{"formula": "silver", "sg": "Fm-3m", "case": "Ti_Ag", "xc": "PBEsol on r2SCAN geometries", "remark": "not checked against measurements", "solution energy (against bulk Ti) [eV]": 0.16}
{"formula": "bare Ge(111), with adatoms and rest atoms (2×2)", "case": "etch step PF3(g) → F (on 1 Ge) + PF2 (on 1 Ge) (PF3 breaking its P-F bond), 1.66 nm² cell", "xc": "transition-state theory on r2SCAN+rVV10", "remark": "not checked against measurements; a lower path may exist", "log10 of the rate of crossing the barrier in s⁻¹ (from the gas at 1 Torr, per free site, 25 °C)": -11.7, "log10 of the rate of crossing the barrier in s⁻¹ (from the gas at 1 Torr, per free site, 250 °C)": -6.2, "log10 of the rate of crossing the barrier in s⁻¹ (from the gas at 1 Torr, per free site, 600 °C)": -3.1, "log10 of the rate constant of crossing the barrier in s⁻¹ (from the adsorbed state, 25 °C)": -5.8, "log10 of the rate constant of crossing the barrier in s⁻¹ (from the adsorbed state, 250 °C)": 1.5, "log10 of the rate constant of crossing the barrier in s⁻¹ (from the adsorbed state, 600 °C)": 5.4}
{"formula": "second intermediate in Si–Ge bond cleavage of Si(GeH3)(OH)2-GeH3 (SiGe cluster model) by HF in water", "case": "2 further explicit waters, etchant at 1 mol/L, associative path; at this point: with the bond broken and a new group on the center", "xc": "ωB97M-V/SMD//B3LYP-D4", "intrinsic atomic orbital charge on the central Si [e]": 1.60, "intrinsic atomic orbital charge on the leaving Ge [e]": -0.33, "Si-F Wiberg bond order (new bond)": 0.61}
{"formula": "surface-fluorinated monoclinic HfO2(001) bearing 7.6 bridging fluorine atoms per square nanometer", "case": "surface Hf atom (bonded to 4 O and 2 F, and to O of the adsorbate; 1.0 Å below the adsorbate-free surface's top heavy atom) beside intact adsorbed RuO4, surface concentration Γ = 0.95 nm⁻²", "xc": "r2SCAN on r2SCAN+rVV10 geometries", "remark": "one of several forms of this termination; the surface is metastable, as it has a lower form", "Bader charge of Hf (ground state) [e]": 2.67, "Bader charge of Hf (with the core hole, counting its charge) [e]": 2.85}
{"formula": "zinc blende Si0.5Ge0.5", "sg": "F-43m", "case": "Mn_Si, an ordered alloy, charge -2, spin 5/2, about Td symmetry, nucleus: Si with 4 Ge at 2.39 to 2.40 Å, 7.88 Å from the atom with the most spin, mean of 12 alike", "xc": "r2SCAN on HSE06 geometries", "remark": "a mean over unlike nuclei or directions; the isotropic part lacks core polarization", "isotropic ²⁹Si hyperfine coupling a [MHz]": -0.99, "axial ²⁹Si hyperfine coupling b (A∥ = a + 2b) [MHz]": -0.14}
{"formula": "polar orthorhombic (Pca21) HfO2 with Lu on 6.25% of the cation sites and compensating vacancies on 1.56% of the O sites", "case": "(001) film at -2% biaxial strain, one quasi-random Hf30Lu2O63 cell", "xc": "GGA-PBEsol", "remark": "not checked against measurements", "mean static permittivity (at fixed strain)": 20.6, "static permittivity normal to the film (at fixed strain)": 21.8, "mean optical permittivity": 5.09, "static permittivity along the long axis a (at fixed strain)": 18.3, "static permittivity along b (at fixed strain)": 21.7, "static permittivity along the polar axis c (at fixed strain)": 21.8}
{"formula": "SnCu3", "sg": "Pmmn", "case": "D0ₐ-type (b < c < a), shear on the (010) plane in the [001] direction, all other stresses relaxed to zero", "xc": "r²SCAN", "lowest phonon frequency (over a small supercell's wavevectors without the translations, negative if imaginary, at 10.5% shear strain) [THz]": 1.95}
{"formula": "SiH3Cl_ad on the NiSi(111) facet terminated by both Ni and Si in the presence of 7.8 preadsorbed nickel atoms per nm²", "case": "slab cell with a surface area of 1.16 nm²", "xc": "rev-vdW-DF2", "remark": "this method missed its lab check on clean surfaces; an adsorbed state may be short-lived; it may split as it lands", "adsorption energy (negative if bound) [eV]": -1.50}
{"formula": "Pd6 cluster on Al(111)", "case": "lowest-energy 3D or upright configuration", "xc": "r2SCAN+rVV10", "shortest Pd-Pd distance within the cluster [Å]": 2.67, "shortest distance to a surface Al atom [Å]": 2.36, "net Hirshfeld spin moment on the cluster [μB]": 0.0, "adhesion energy against the free cluster frozen in this shape (positive if bound) [eV]": 16.57}
{"formula": "amorphous In-Ga mixed oxide with a molar In-to-Ga ratio of 1:5", "case": "Ga atom (bonded to 5 O; 2.47 Å from the defect) at interstitial H (charge -1; as a hydroxyl; nearest metals Ga at 2.5 Å, In at 2.7 Å, Ga at 2.7 Å, Ga at 2.9 Å and Ga at 2.9 Å)", "xc": "r²SCAN", "remark": "such values missed their lab check; a learned potential made the glass; metals trap two of the electrons, and in HSE06 such forms are almost never as stable as charge +1", "quadrupole coupling C_Q of ⁷¹Ga [MHz]": 6.5, "field-gradient asymmetry η": 0.16}
{"formula": "amorphous InGaZnO4 (cooled at 270 K/ps)", "case": "O atom (bonded to 2 In and 2 Ga; 3.61 Å from the defect) at an O vacancy with one H 4.0 Å away (charge +1; as H on metal; the missing O was bonded to 1 In and 2 Zn; the metals nearest to the vacant site are Zn at 1.8 Å, In at 2.2 Å, Zn at 2.3 Å, In at 2.8 Å and Ga at 3.1 Å)", "xc": "LAK on r2SCAN geometries", "remark": "such values missed their lab check; a learned potential made the glass; includes a lasting rearrangement of the glass", "quadrupole coupling C_Q of ¹⁷O [MHz]": 1.65}
{"formula": "Pt at the coincidence interface of Mo(110) with TiN(001)", "case": "one solute atom per 0.84 nm², matched at 12:10 surface cells, rotated by 26.2°, TiN strained by -1.9% and -4.1%", "xc": "GGA-PBEsol", "remark": "the same calculation in r2SCAN missed its lab check; an idealized interface, with no sites tried inside the TiN; the fracture surfaces are metastable", "Rice-Wang change in the work of separation per solute atom (negative if embrittling) (solute on the TiN fracture surface) [eV]": 3.10}
{"formula": "hydroxylated (101) face of α-cristobalite SiO2 with 4.9 OH nm⁻² present as single silanols", "case": "band of the O-H stretch of OH bonded to Mg and Si (one mode per cell) at the reacting site after the step Mg-O-H* + HfCl4 → Mg-O-HfCl3* + HCl (earlier: MgCp2 binds at O-H and loses Cp as CpH, then H2O replaces the grafted group's Cp with OH, releasing CpH), 1.6 nm² per periodic cell", "xc": "GGA-PBEsol", "remark": "the product may have lower forms", "mean length of the stretching bonds [Å]": 0.979}
{"formula": "elementary step Ru(cyclo[CCHCHCHCH])(C2H5)(CO)2(ads) → Ru(C2H5)(CO)2(ads) + cyclo[CCHCHCHCH](ads) on the Ru(10-11) surface", "xc": "harmonic transition-state theory on r2SCAN+rVV10//rev-vdW-DF2", "remark": "the same calculation in rev-vdW-DF2 missed its lab check on barriers; a ligand is bound by another atom than usual; an adsorbate's ring lies on the surface, and has nearly left its metal", "log10 of the forward rate constant in s⁻¹ (200 °C)": 4.2, "log10 of the forward rate constant in s⁻¹ (300 °C)": 6.0, "log10 of the forward rate constant in s⁻¹ (400 °C)": 7.2}
{"formula": "nickel monoaluminide", "sg": "Pm-3m", "case": "He_i diffusion, at the highest-energy saddle point for 3D diffusion, He coordinated by 2 Ni and 3 Al", "xc": "r²SCAN", "vibrational energy ħω of He in the fixed host (lower of two modes across the path) [meV]": 56, "vibrational energy ħω of He in the fixed host (higher of two modes across the path) [meV]": 61}
{"formula": "amorphous In-Ga mixed oxide with a molar In-to-Ga ratio of 3:1", "case": "O atom (bonded to 3 In and 1 Ga; 4.00 Å from the defect) at interstitial H (charge +1; as a hydroxyl; nearest metals In at 2.6 Å, Ga at 2.6 Å, Ga at 2.7 Å, In at 2.9 Å and In at 2.9 Å)", "xc": "r²SCAN", "remark": "such values missed their lab check; a learned potential made the glass", "quadrupole coupling C_Q of ¹⁷O [MHz]": 1.56, "field-gradient asymmetry η": 0.74}